DFT results

r²SCAN run on Rb3Ba70(BO3)24P23 [P-3m1, trigonal] finished: volume = 22.7 Å3/atom
r²SCAN run on NaTi2Ta2N5 [C2/m] finished: E_form = -1.40 eV atom⁻¹
r²SCAN+U run on wolframite-type NiMoO4 finished: E_form = -1.74 eV atom⁻¹ [expt.: NiMoO4 (C2/m): formation enthalpy = -251.3 kcal/mol (298 K)]
r²SCAN run on MnNi3Al4 [R-3m], (0001) surface finished: vacuum work function = 3.78 eV
HSE06 run on MgZnAl2GeTe3 [P2_1, monoclinic] finished: E_form = -0.52 eV atom⁻¹
r²SCAN, against HSE06's band edges run on Be2SeS [I-42d, tetragonal], lithium-for-beryllium substitution (Li_Be) finished: EA − EV of the dopant = 0.67 eV, distance of the deepest charge transition level from the closer band edge = 0.67 eV
r²SCAN run on BaSrPt2O6 [P31m] finished: modulus of rigidity (G) = 39 GPa, modulus of elasticity = 100 GPa
r²SCAN run on Nd28C2O41 [P-1, triclinic] finished: density ρ = 7.09 g/cc, formation energy with respect to competing phases = 28 meV per atom
r²SCAN, against HSE06's band edges run on BiAlWO6 [P31c, trigonal], nitrogen-for-oxygen substitution (N_O) finished: donor depth below Ec = 2.54 eV, EA − EV of the dopant = 0.68 eV, distance of the deepest charge transition level from the closer band edge = 0.68 eV
r²SCAN run on Pt4Si [Cmmm], (110) surface finished: vacuum work function = 5.10 eV
r²SCAN run on Ti4Co7Si6 [Im-3m, cubic] finished: B0 = 207 GPa
r²SCAN+rVV10 run on La3NTe [P63/mmc] finished: magnetic moment per atom = 0.00 μB per atom
HSE06 run on Cs2ZnO2 [Ibam, orthorhombic] finished: calculated minimum direct band gap = 3.78 eV, calculated energy gap including spin-orbit interaction = 3.72 eV
r²SCAN run on CsMgAs [P4/nmm, tetragonal] finished: density ρ = 4.14 g/cc, formation energy with respect to competing phases = -137 meV per atom, crystal binding energy relative to isolated atoms = 2.59 eV atom⁻¹
r²SCAN run on Ti2W2N5 [P-3m1] finished: modulus of rigidity (G) = 73 GPa, modulus of elasticity = 186 GPa
r²SCAN run on Bi2PtO4 [P4/ncc] finished: density ρ = 9.95 g/cc, formation energy with respect to competing phases = 27 meV per atom, crystal binding energy relative to isolated atoms = 4.14 eV atom⁻¹, total DOS at the Fermi energy = 0.15 per eV per atom
r²SCAN run on CaZr3N4 [Pm-3m, cubic] finished: B0 = 229 GPa
HSE06 run on TlBiO3 [R-3, rhombohedral] finished: calculated minimum direct band gap = 1.96 eV
r²SCAN+rVV10 run on AgBeGaTe3 [Cc, monoclinic] finished: B0 = 52 GPa
r²SCAN run on Sc39N34 [P-3m1] finished: magnetic moment per atom = 0.00 μB per atom
r²SCAN run on NaTi2Ta4Bi2 [I4/mmm], (001) surface finished: surface energy σ = 0.39 J/m^2
r²SCAN run on Na2AgZn2TaO6 (10-1) surface [C2/m, monoclinic] finished: surface energy σ = 0.72 J/m^2
r²SCAN run on CuBe2ScO4 [P-3m1, trigonal] finished: density ρ = 4.13 g/cc, crystal binding energy relative to isolated atoms = 5.99 eV atom⁻¹
r²SCAN run on 6H-Ba3CeIr2O9 finished: B0 = 138 GPa
r²SCAN run on NaPt3AgB [P6/mmm], (10-11) surface finished: vacuum work function = 4.30 eV
PBEsol run on Tl3CaCdTa3O14 [C2/c, monoclinic] finished: volume = 13.1 Å3/atom
r²SCAN+rVV10 run on LaGe30MoTe32 [R3m] finished: modulus of rigidity (G) = 22 GPa, modulus of elasticity = 55 GPa
PBEsol run on PbHg2Sc3Hf3N5 [R3m] finished: density ρ = 10.78 g/cc, formation energy with respect to competing phases = 100 meV per atom, total DOS at the Fermi energy = 0.35 per eV per atom
r²SCAN run on KBC7 [Pmmm, orthorhombic] finished: magnetic moment per atom = 0.00 μB per atom
r²SCAN+rVV10 run on Li3GaGeSe5 [Cc, monoclinic] finished: density ρ = 3.97 g/cc, formation energy with respect to competing phases = 7 meV per atom, crystal binding energy relative to isolated atoms = 3.48 eV atom⁻¹
r²SCAN run on Zr5CN4 [C2/m], (31-2) surface finished: vacuum work function = 2.30 eV
r²SCANh run on Cs4Cd6S9 [P1, triclinic], neutral cadmium vacancy (V_Cd) finished: change in net magnetic moment per vacancy = 0.00 Bohr magnetons